Computed values

According to r2SCAN meta-GGA, Ac2NTeF [#119] has a r2SCAN gap without the coupling of 1.87 eV.
According to r2SCAN+U+rVV10, ordered Cs0.5Rb0.5CoCl3 [#15] has a Curie Weiss temperature of -37 K.
At the r2SCAN meta-GGA level, ScAsSe [Pnma] shows an electron mass (along a) of 0.37 m_e, an electron mass (along b) of 0.59 m_e and an electron mass (along c) of 0.64 m_e.
According to r2SCAN meta-GGA, SrAu2Sb [#63] has an energy of formation of -0.7 eV per atom.
According to r2SCAN meta-GGA, CaPt2Al5 [#71] has a colour CIELAB (L*) of 80, a colour CIELAB (a*) of -1, a colour CIELAB (b*) of 0.00 and a colour CIELAB (C*) of 1.
At the r2SCAN+rVV10 level, K2SrThSe4 [#10] shows a distance to the next valence band of 0.05 eV.
At the r2SCAN meta-GGA level, La2AgAl5 [#63] shows a states at the Fermi level per eV per atom of its element (La 5d) of 1.03, a states at the Fermi level per eV per atom of its element (La 4f) of 0.092, a states at the Fermi level per eV per atom of its element (Ag 4d) of 0.074 and a states at the Fermi level per eV per atom of its element (Al 3p) of 0.28.
At the r2SCAN+rVV10 level, PbFCl-type CaBrF [P4/nmm] shows a quadrupole coupling size (Br) of 47.5 MHz, a highest NQR line (Br) of 23.8 MHz, a field gradient Vzz (F) of 0.63 ×10²¹ V/m² and a field gradient's asymmetry (F) of 0.00.
According to r2SCAN meta-GGA, Ta5Mo4Ni [#123] has a shear modulus of 76.7 GPa, a Young's modulus of 207 GPa, a Poisson ratio of 0.35, a density of 13.8 g/cm³, a hydrostatic bulk modulus of 233 GPa and a universal anisotropy index of 0.58.
At the r2SCAN meta-GGA level, Nb3VS6 [#182] shows an elastic constant (C11) of 217 GPa, an elastic constant (C12) of 56.6 GPa, an elastic constant (C13) of 45.2 GPa, an elastic constant (C33) of 165 GPa and an elastic constant (C44) of 73.4 GPa.
According to r2SCAN meta-GGA, ordered Hf0.25Zr0.75Fe [#123] has a bulk modulus of 131 GPa.
According to r2SCAN+rVV10, C19H17ClO2 [#2] has an energy of formation of -0.1 eV per atom.